Calculated properties

At the DFT-LDA level, germanium at the aluminum position (Ge_Al) in purple plague (gold dialuminide) (1 of 16 replaced) shows a density of states within about 0.4 eV of the Fermi level of 0.281 states/eV per atom.
At the r2SCAN meta-GGA level, neutral cadmium on the lead site (Cd_Pb) (site 1 of 3) in triclinic CdPb3SSe3 (P1, no. 1) (vs. pure elements, 32 atoms/cell) shows a formation energy of 0.12 eV.
At the DFT (PBEsol) level, bromine at the sulfur position (Br_S) (site 1 of 3) in hexagonal BeLa3LuS7 (P63, no. 173) (1 of 14 replaced) (remark: doubtful: the moment doesn't fit the electron count, so bands are partly filled on this k-mesh) shows a net spin moment of the cell of 0.501 μB and a largest spin moment on one atom of 0.138 μB.
According to r²SCAN+D3(BJ)-ATM, Ru substituting for Ta (6-fold site) in LiSrHTa2O7 (Ama2) (12.5% Ru) (remark: doubtful: differences from other cells or methods may come from unequal k-meshes, smearings or other settings) has a largest spin moment on one atom of 1.688 μB.
According to MACE-MPA-0+D3(BJ) (machine-learned potential), a neutral Zn vacancy (site 3 of 3) in CdZn3S3Se (Pmm2) (32-atom cell, from the pure elements) has a formation energy of 3.09 eV.
According to DFT (PBEsol), tetragonal BiIn2Pt9 (P4/mmm, no. 123) has a density of states within about 0.4 eV of the Fermi level of 0.491 states/eV per atom.
According to DFT-LDA, the (110) surface of Y2ZrSb3 (I4/mmm) (12.0 Å film) (remark: doubtful: it includes the strain energy of another functional's geometry) has a surface energy of 0.72 J/m².
At the vdW-DF3-opt2 level, aluminum at the rhodium position (Al_Rh) in rhombohedral Bi2Rh3S2 (R-3m, no. 166) (1 of 12 replaced) (remark: doubtful: it includes the strain energy of another functional's geometry) shows a substitution energy of 0.22 eV.
According to DFT (PBEsol), sulfur at the phosphorus position (S_P) (site 4 of 4) in trigonal B3P2Sb (P3m1, no. 156) (1 of 16 replaced) has a computed gap between filled and empty levels of 0.000 eV.
According to HSE06 hybrid DFT, a (001)-oriented surface of monoclinic Al2Pt8Rh (C2/m, no. 12) (5.9 Å slab) (remark: doubtful: it includes the strain energy of another functional's geometry) has a surface energy of 1.81 J/m².
According to SCAN, niobium at the titanium position (Nb_Ti) in trigonal S2Se2SnTi (P-3m1, no. 164) (1 of 4 replaced) (remark: doubtful: it includes the strain energy of another functional's geometry) has a substitution energy of 1.15 eV.
According to mBEEF, orthorhombic Al2MoTi (Imm2, no. 44) (remark: doubtful: it includes the strain energy of another functional's geometry) has a formation energy of -0.29 eV per atom.
According to HSE06 hybrid DFT, monoclinic F8Ni2Pt (C2/m, no. 12) (remark: not the ground state) has a formation energy of -1.96 eV per atom.
According to HSE06 hybrid DFT, neutral tungsten on the tellurium site (W_Te) (site 2 of 2) in trigonal SSeTe2W2 (P3m1, no. 156) (24-atom simulation cell) has a computed widest gap near the Fermi level of 0.436 eV and a computed gap between filled and empty levels of 0.000 eV.
At the PET-OMAD-S (machine-learned potential) level, a neutral Ge vacancy (next to 1 Ge and 3 Si) in Sn3Ge3Si4 (Cm) (30-atom cell, from the pure elements) (remark: doubtful: a label or description may not fit the structure that was computed) shows a formation energy of 1.55 eV.
At the DFT (PBEsol) level, Sc2Ir6B (Fm-3m) shows a density of states within about 0.4 eV of the Fermi level of 0.492 states/eV per atom, a shear modulus (Hill average) of 146.5 GPa, a Young's modulus (Hill average) of 373.0 GPa, an elastic constant C11 of 454.3 GPa, an elastic constant C12 of 183.5 GPa and an elastic constant C44 of 154.4 GPa.
According to r2SCAN meta-GGA, orthorhombic La2RhZn3 (Pmm2, no. 25) has a density of states within about 0.4 eV of the Fermi level of 0.710 states/eV per atom.
At the optPBE-vdW level, a (001)-oriented surface of cubic Al12Co (Im-3, no. 204) (7.4 Å slab) (remark: doubtful: it includes the strain energy of another functional's geometry) shows a surface energy of 0.97 J/m².
According to r²SCAN+rVV10, ZrTi3Ni4In2Sb2 (C2) (remark: doubtful: it includes the strain energy of another functional's geometry) has a formation energy of -0.59 eV per atom.
According to r²SCAN+SOC, V substituting for Nb in TaNb2Mo3 (P4/mmm) (1 in 8) (remark: doubtful: it includes the strain energy of another functional's geometry) has a substitution energy of 0.25 eV.
At the DFT (PBEsol) level, trigonal C3MoSiTi (P3m1, no. 156) shows a density of states within about 0.4 eV of the Fermi level of 0.241 states/eV per atom.
According to BEEF-vdW, a neutral Ne interstitial in La4BiAs2 (P21/m) (28-atom cell, from the pure elements) (remark: doubtful: it includes the strain energy of another functional's geometry) has a formation energy of 1.37 eV.
According to SevenNet-l3i5 (machine-learned potential), a neutral missing potassium atom (V_K) (next to 2 F and 4 H) in cubic FH3K4 (Pm-3m, no. 221) (vs. pure elements, 32 atoms/cell) has a formation energy of 1.93 eV.
At the DFT (PBEsol) level, a (11-20)-oriented surface of trigonal CeCu2LiP2 (P-3m1, no. 164) (4.0 Å slab) (remark: doubtful) shows a density of states within about 0.2 eV of the Fermi level of 1.456 states/eV per atom.